Calculated properties

We ran r2SCANh on TiSn7O16 (C2) and found that its density ρ is 6.81 g/cm^3 and its energy above the lowest-energy combination of other phases is 25 meV per atom.
We ran r2SCAN meta-GGA on PuIr3B2 (P6/mmm) and found that its density ρ is 17.30 g/cm^3, its energy above the lowest-energy combination of other phases is -3 meV per atom, its energy of cohesion is 6.84 eV per atom and its N(EF) is 0.32 per eV per atom.
We ran r2SCAN0 on Sr4Ca11ZnO16 (I4/mmm) and found that its density ρ is 4.04 g/cm^3 and its energy above the lowest-energy combination of other phases is 82 meV per atom.
When Sc15C19 (P4/mnc) is calculated with r2SCAN meta-GGA, the density ρ is 3.61 g/cm^3, the energy above the lowest-energy combination of other phases is -1 meV per atom, the energy of cohesion is 6.59 eV per atom and the N(EF) is 0.27 per eV per atom.
We ran r2SCAN+rVV10 on TiNi3Al2 (P-3m1) and found that its density ρ is 6.32 g/cm^3, its energy above the lowest-energy combination of other phases is 11 meV per atom, its energy of cohesion is 5.16 eV per atom and its N(EF) is 0.54 per eV per atom.
In the lab, ZrB2 (P6/mmm) shows a density of 6.085 g/cm³ (theoretical density). When AlB2-type ZrB2 (P6/mmm) is calculated with DFT-LDA, the density ρ is 6.32 g/cm^3, the energy above the lowest-energy combination of other phases is -292 meV per atom and the N(EF) is 0.09 per eV per atom.
We ran r2SCAN meta-GGA on Ni2Ir (I4/mmm) and found that its density ρ is 14.24 g/cm^3, its energy above the lowest-energy combination of other phases is 73 meV per atom, its energy of cohesion is 5.42 eV per atom and its N(EF) is 1.01 per eV per atom.
We ran r2SCAN meta-GGA on RuIr7 (Fm-3m) and found that its density ρ is 21.31 g/cm^3, its energy above the lowest-energy combination of other phases is 5 meV per atom, its energy of cohesion is 7.02 eV per atom and its N(EF) is 0.82 per eV per atom.
When Sc3C4 (P4/mnc) is calculated with r2SCAN meta-GGA, the density ρ is 3.59 g/cm^3, the energy above the lowest-energy combination of other phases is -8 meV per atom, the energy of cohesion is 6.63 eV per atom and the N(EF) is 0.19 per eV per atom.
When SrPdSn3 (I4mm) is calculated with r2SCAN meta-GGA, the density ρ is 6.94 g/cm^3, the energy above the lowest-energy combination of other phases is -16 meV per atom, the energy of cohesion is 3.70 eV per atom and the N(EF) is 0.36 per eV per atom.
When Nd4RuAl (F-43m) is calculated with r2SCAN+rVV10, the density ρ is 7.16 g/cm^3, the energy above the lowest-energy combination of other phases is -13 meV per atom and the N(EF) is 0.66 per eV per atom.
We ran r2SCAN+rVV10 on MgRhIn4 (I4/mcm) and found that its density ρ is 7.61 g/cm^3, its energy above the lowest-energy combination of other phases is 7 meV per atom, its energy of cohesion is 3.34 eV per atom and its N(EF) is 0.43 per eV per atom.
When Mg2Cd3TeS4 (I-4m2) is calculated with r2SCAN meta-GGA, the density ρ is 4.10 g/cm^3, the energy above the lowest-energy combination of other phases is 42 meV per atom and the energy of cohesion is 3.14 eV per atom.
We ran r2SCAN meta-GGA on LiBaBS3 (P2_1/c) and found that its density ρ is 3.21 g/cm^3, its energy above the lowest-energy combination of other phases is -16 meV per atom and its energy of cohesion is 4.59 eV per atom.
We ran r2SCAN+rVV10 on Tb5SnTe4 (I4/m) and found that its density ρ is 8.09 g/cm^3, its energy above the lowest-energy combination of other phases is 4 meV per atom and its N(EF) is 0.42 per eV per atom.
We ran r2SCAN+U on Fe13O15 (P-1) and found that its density ρ is 5.43 g/cm^3 and its energy above the lowest-energy combination of other phases is 51 meV per atom.